Calculations on C diffusion in the fcc Ag matrix, away from grain boundaries with DFT-PBEsol (remark: the same calculation in r2SCAN missed its lab check) yield a migration barrier of the interstitial C of 0.94 eV. Calculations on Se_{O} in bixbyite diindium trioxide (Ia-3) (electrically neutral, 1x10^20 defects/cc) with PBEsol (partly with r2SCAN force constants) + T-matrix and Boltzmann transport (remark: the same calculation in r2SCAN missed its lab check) yield an average rate of phonon scattering by defects at 0.5 THz of 0.055 ns⁻¹, an average rate of phonon scattering by defects at 1 THz of 1.0 ns⁻¹, an average rate of phonon scattering by defects at 1.5 THz of 11 ns⁻¹, an average rate of phonon scattering by defects at 2 THz of 77 ns⁻¹, an average rate of phonon scattering by defects at 3 THz of 91 ns⁻¹ and an average rate of phonon scattering by defects at 4 THz of 80 ns⁻¹. Calculations on an O atom (bonded to 2 In and 1 Ga; 2.95 Å from the defect) at interstitial H (charge -1; as a hydroxyl; nearest metals In at 2.6 Å, In at 2.6 Å, Ga at 2.7 Å, Ga at 2.8 Å and In at 2.8 Å) in low-density amorphous InGaZnO4 (5.24 g/cm³) with HSE06 on r2SCAN geometries (remark: such values missed their lab check; a learned potential made the glass; metals trap two of the electrons, and in HSE06 such forms are almost never as stable as charge +1) yield a ¹⁷O quadrupolar coupling constant C_Q of 3.73 MHz. Calculations on the second intermediate in Si–Ge bond cleavage of Si(GeH3)(OH)2-GeH3 (SiGe cluster model) by H3PO4 in water (3 further explicit waters, etchant at 1 mol/L, associative path; at this point: with the bond broken and a new group on the center) with B3LYP-D4/C-PCM yield a Si–Ge_LG distance (LG: leaving group) of 4.256 Å. Calculations on the gas-phase reaction Al(CH3CH(CH3)O)(N(CH3)2)2 → Al(N(CH3)2)2(CH3CHO) + CH3 with a collision-limit estimate on CCSD(T)//PBE0-D3(BJ) with Lindemann falloff (remark: not checked against measurements) yield a log10 of an upper bound on the rate constant in s⁻¹ at 300 °C, in 100 Pa of N2 of -12.9. Calculations on the Sr_{Hf}-H_{i} complex in m-hafnium(IV) oxide (net magnetization 1 μB (q = 0), 0 μB (q = -1)) with DD-r2SCAN (remark: one charge is never the lowest (negative U); from an extrapolated curve; such barriers missed their lab check, and real ones can be far lower) yield a Marcus-theory energy barrier to electron capture, initial charge 0 of 2.20 eV. With r2SCAN+rVV10, we obtain for SiH4 on 1 ML Cl-capped Si(111) (one Cl atop each top Si) (adsorbed as the whole molecule, 0.87 per square nanometre) a Q_Bader(adsorbate), net of 0.01 e and a ΔE_vac on adsorption of 0.00 eV. With DFT (r2SCAN), we obtain for B_{As} in zinc-blende gallium monoarsenide (F-43m) (charge 0, C3v symmetry, local vibrational mode: the highest of 2, 2-fold degenerate) a mode kinetic energy fraction on the defect B of 0.92, a kinetic energy fraction of the mode localised on the largest contributor of the 3 Ga neighbours at 2.08 Å from the defect B of 0.03, a 2nd largest fractional contribution to the mode kinetic energy among the 3 Ga neighbours 2.08 Å away from the B of the defect of 0.03 and a mode KE fraction on one Ga at 2.08 Å from defect B (3rd highest of 3 values) of 0.03. With LAK on r2SCAN geometries, we obtain for an In atom (neighbours O at 2.09, 2.14, 2.14 and 2.14 Å; nearest metal Ga at 3.13 Å; 1.73 Å from the defect) with the most spin in its sphere at an O vacancy holding one H (charge 0; as H on metal; the missing O was bonded to 1 In and 2 Ga; nearest metals In at 1.7 Å, Ga at 1.8 Å, In at 2.7 Å, Ga at 2.8 Å and Ga at 3.3 Å) in amorphous 1:2:1 indium-gallium-zinc oxide (remark: not checked against measurements; a learned potential made the glass; it may ionize in a larger cell; the isotropic part lacks core polarization; this form is never the stable one in HSE06) an isotropic hyperfine constant A_iso of ¹¹⁵In of 2169 MHz, a smallest-magnitude principal value of the ¹¹⁵In hyperfine tensor of 2104 MHz, a ¹¹⁵In HFCC (intermediate-magnitude principal component) of 2107 MHz and a ¹¹⁵In hyperfine coupling tensor principal component (largest in magnitude) of 2297 MHz. Calculations on a bilayer of MoSSe (S-Mo-Se from the bottom) on MoSSe (Se-Mo-S from the bottom) in AbA BaB stacking (sites lettered from the bottom, anions in capitals) with HSE06 on r2SCAN+rVV10 geometries (remark: not checked against measurements) yield a calculated energy band gap of 1.50 eV. With transition-state theory on PBE0-D3(BJ) on r2SCAN+rVV10 geometries, we obtain for one N2 molecule in amorphous ZrO2 (remark: not checked against measurements; a learned potential made the glass; for the intact gas, which may also react with the glass; uncertain by an order of magnitude or more; a real film may be far more permeable; in some cells one of the path's saddles is unconfirmed, so the barrier may be too low, or a lower path may be missing) a log10 permeability in mol/(m s Pa) at 25 °C (dilute-gas limit, median of 5 cells) of -104.3, a log10 permeability in mol/(m s Pa) at 200 °C (dilute-gas limit, median of 5 cells) of -71.6 and a log10 permeability in mol/(m s Pa) at 400 °C (dilute-gas limit, median of 5 cells) of -55.0. With DFT (r2SCAN), we obtain for Ni_{Ge} in diamond-cubic germanium (net magnetization 1 μB (q = -1), 2 μB (q = -2)) (remark: the spin is unsure; such barriers missed their lab check, and real ones can be far lower) an electron capture barrier E_b (classical, CCD, initial charge state q = -1) of 0.01 eV and a Marcus-theory energy barrier to electron capture, initial charge -1 of 0.01 eV. With hybrid DFT (HSE06), we obtain for Y_{Si} in beta-trisilicon tetranitride (P6_3/m) (ground-state structure at each charge state q) (remark: not checked against measurements) an acceptor ionization energy (-/0) of 0.65 eV, a pressure coefficient of the (0/-1) transition level relative to the valence band maximum of 0 meV/GPa and a pressure dependence of the (0/-1) level depth below E_C, d(E_C − E_T)/dP of 13 meV/GPa. With RPBE, we obtain for a single Ru adatom on a 2-ML pseudomorphic Au film on Ru(0001) (remark: not checked against measurements; the adatom is metastable, as it's lower once it enters or rearranges the surface; the added element's arrangement is assumed) a lowest hopping diffusion barrier of 0.757 eV. Calculations on a Hf atom (bonded to 6 O at 1.98 to 2.40 Å; 3.4 Å into the monoclinic HfO2(010) from the electrode's outer plane) in a stack of m-phase HfO2(010) film between TiN(001) contacts with 3.7 added oxygen atoms per square nanometer with PBEsol ΔSCF on r2SCAN geometries (remark: atoms' shifts narrowly missed their lab check; one small model of the interface; the shift's zero is unsure by a few tenths of an eV; the frozen core made Hf's shifts 21% too large in test molecules) yield a hafnium 4f binding energy minus its average over the monoclinic HfO2(010) region 3 to 5.5 Å away from the metal of -0.31 eV, an initial-state contribution to the Hf 4f core-level shift relative to the mean line position 3 to 5.5 Å from the metal in monoclinic HfO2(010) of -0.31 eV and a ΔBE_final-state(Hf 4f) (reference: mean line in m-HfO2(010), 3–5.5 Å from the metal) of 0.00 eV. Calculations on the gas-phase dissociative electron attachment e⁻ + InH2Me → InH2⁻ + CH3 with B2GP-PLYP-D3(BJ)//ωB97X-D3(BJ) (remark: not checked against measurements) yield a thermochemical threshold E_th(0 K) of 1.36 eV. Calculations on interstitial Ni in TiAlN2 (I41/amd) (an ordered alloy) with RPBE on r2SCAN geometries (remark: not checked against measurements) yield a Ni defect formation energy (reference: elemental bulk Ni) of 5.79 eV. Calculations on Ba (elemental barium) (Cmcm) (r2SCAN-optimized geometry with lattice parameters a < c < b) with r2SCAN with spin–orbit coupling + Boltzmann transport with a constant mean free path (remark: not checked against measurements; the structure isn't fully relaxed; the lattice has imaginary phonons at 295 K in one or more functionals) yield a transverse orbital magnetoresistance ratio averaged over three axes for field times mean free path of 100 T nm of 2.0 %, a transverse orbital magnetoresistance ratio averaged over three axes for field times mean free path of 1000 T nm of 70 %, a longitudinal orbital magnetoresistance Δρ/ρ at Bℓ = 100 T nm, averaged over three axes of 0.45 % and a longitudinal orbital magnetoresistance Δρ/ρ at Bℓ = 1000 T nm, averaged over three axes of 11 %. Calculations on the formation of the PO(OH)2⁺/H⁻ ion pair in electron collisions with free H3PO3 molecules (parent molecule: phosphonic acid) with r2SCAN-D4//ωB97X-D3(BJ) (remark: not checked against measurements) yield a thermochemical threshold E_th(0 K) of 11.20 eV. Calculations on the reaction H* + H* → H2(g) (recombinative desorption) at the two atoms of one dimer (Si-H and Si-H) on Si(001)-2x1:H containing one surface Ga atom, placed at the closest like site that is not a bonded neighbour of the reaction site (Ga without H, 2.36 nm² supercell) with transition-state theory on HSE06-D3(BJ)//r2SCAN+rVV10 (remark: r2SCAN+rVV10 missed its lab check on barriers) yield a log10 of the rate constant in s⁻¹ at 400 °C of -5.8, a log10 of the rate constant in s⁻¹ at 600 °C of -1.4, a log10 of the rate constant in s⁻¹ at 800 °C of 1.4 and a log10 of the rate constant in s⁻¹ at 1000 °C of 3.3. With LAK with a full core hole on r2SCAN geometries, we obtain for an O atom (neighbours Ga at 1.98 Å (which has 5 O), Zn at 1.99 Å (4 O), In at 2.08 Å (5 O), In at 2.20 Å (6 O)) in amorphous In-Ga-Zn oxide (In:Ga:Zn = 3:1:1) (defect-free, quenched sample 1, 1 eV broadening, energy scale calibrated to ZnO's measured peak) (remark: not checked against measurements; a learned potential made the glass) an O K-edge absorption cross section at the 1st of 3 peaks of 0.91 Mb, an O K-edge XAS intensity at the top of peak 2 of 3 (as a cross section) of 0.81 Mb and an O K-edge NEXAFS cross section at the 3rd of 3 maxima of 0.41 Mb. Calculations on NH3 on Mo(110) with rev-vdW-DF2 (remark: this method missed its lab check on binding energies) yield an adsorption Gibbs free energy ΔG_ads(T, p) at T = 200 °C and p = 10 Pa, harmonic approximation of 0.00 eV, an adsorption Gibbs free energy ΔG_ads(T, p) at T = 300 °C and p = 10 Pa, harmonic approximation of 0.22 eV and an adsorption Gibbs free energy ΔG_ads(T, p) at T = 400 °C and p = 10 Pa, harmonic approximation of 0.43 eV. Calculations on the gas-phase reaction SeHPh → SeH + Ph with PBE0-D3(BJ) (remark: not checked against measurements) yield a bond dissociation enthalpy at 298 K of 310.2 kJ mol⁻¹ and a reaction entropy change at 298 K, 1 bar of 146 J/(mol K). Calculations on O-deficient orthorhombic Pca2_1 ZrO2 with uncompensated vacancies on 3.12% of the O sites ((111)-oriented layer strained -2% along both in-plane axes, Zr32O62 cell) with DFT (LDA) (remark: not checked against measurements) yield a mean static relative permittivity at constant strain of 23.5, an ε_⊥ (static, normal to the film plane, fixed strain) of 24.8, an average high-frequency dielectric constant ε_∞ of 6.07, a clamped static relative permittivity along a (long axis) of 20.7, a static dielectric tensor component ε_22 at constant strain of 24.8 and a static relative permittivity ε_r along the polar c-axis at constant strain of 24.9. With r2SCAN + defect scattering theory, we obtain for Hf_{Al} in NiAl (nickel monoaluminide) (Pm-3m) (remark: not checked against measurements) a dρ_0/dc (c → 0) of 6.36 μΩ cm per at.%. With LAK on r2SCAN geometries, we obtain for silicon-doped β-Ga2O3 (C2/m) at a doping level of 6.3×10²⁰ cm⁻³ (1.67% of the gallium sites) (neutral dopants periodically arranged on sites with 4-fold oxygen coordination, undoped lattice constants from r2SCAN, SOC omitted) (remark: the same calculation in HSE06 missed its lab check) a Fermi level relative to the valence band maximum of 4.053 eV, an optical band gap widening of 0.817 eV, an optical m* for n-type carriers of 0.395 m_0 and a bare plasma energy of 1.49 eV. With DFT (r2SCAN), we obtain for an O atom (neighbours Zn at 1.93 Å (which has 3 O), Zn at 2.02 Å (4 O), In at 2.17 Å (6 O), In at 2.31 Å (6 O); 2.81 Å from the defect) at an O vacancy (charge +1; the missing O was bonded to 4 Zn; nearest metals Zn at 1.9 Å, Zn at 1.9 Å, Zn at 2.0 Å, Zn at 2.4 Å and Zn at 3.4 Å) in amorphous In-Zn mixed oxide with a molar In-to-Zn ratio of 1:2 (remark: a learned potential made the glass; it may ionize in a larger cell; this form is never the stable one in HSE06) a local s spin magnetization inside the PAW sphere of 0.005 electrons and a p-electron spin moment of the atom within its PAW sphere of 0.035 electrons. Calculations on the gas-phase dissociative ionization e⁻ + HfF3 → HfF2 + F⁺ + 2 e⁻ with B2GP-PLYP-D3(BJ)//ωB97X-D3(BJ) (remark: not checked against measurements; the spin-orbit correction may lower a closed shell slightly too much) yield a thermochemical threshold E_th(0 K) of 24.06 eV. Calculations on tetragonal P42/nmc ZrO2 with Ga and Nb substituting 6.25% and 6.25% of the cations, respectively (σ = 0, single SQS configuration, Zr28Ga2Nb2O64) with HSE06 on r2SCAN+rVV10 geometries (remark: not checked against measurements) yield a calculated energy band gap (counting any defect levels) of 4.75 eV. With scalar-relativistic r2SCAN, we obtain for a pair of neutral Si and K atoms in vacuum (lowest state found, head-on (180° c.m. scattering), c.m. energies) (remark: not checked against measurements) an apsis of the collision at 1 eV of 2.101 Å, an apsis of the collision at 3 eV of 1.876 Å, an apsis of the collision at 10 eV of 1.530 Å, an apsis of the collision at 30 eV of 1.244 Å, an apsis of the collision at 100 eV of 0.951 Å and an apsis of the collision at 300 eV of 0.660 Å. With r2SCAN+rVV10, we obtain for a free-standing (110) film of 8 cation layers cut from zinc blende (F-43m) AlN (indexed with a = 4.4 Å, b = 4.4 Å, c = 4.4 Å, no adsorbates) (remark: not checked against measurements) a mean effective coordination number CN_eff for cation plane 1 from the top surface and its counterpart from the bottom surface of 3.0, a mean effective coordination number CN_eff for cation plane 2 from the top surface and its counterpart from the bottom surface of 4.0, a mean effective coordination number CN_eff for cation plane 3 from the top surface and its counterpart from the bottom surface of 4.0 and a mean effective coordination number CN_eff for cation plane 4 from the top surface and its counterpart from the bottom surface of 4.0. Calculations on P_{O} in corundum (aluminum(III) oxide) (net magnetization 1 μB (q = +2), 0 μB (q = +1), metastable geometry for q = +1) with DFT (r2SCAN) (remark: one charge is never the lowest (negative U); such energies were too low in their lab check) yield a vertical emission energy for radiative capture of an electron by the defect in charge state +2 of 3.59 eV, a vertical absorption energy for exciting an electron from the defect at charge +1 to the conduction band of 6.42 eV, a vertical PL energy, valence band hole captured by the defect at q = +1 of 0.73 eV and a vertical valence-band-to-defect transition energy, initial charge +2 of 3.56 eV.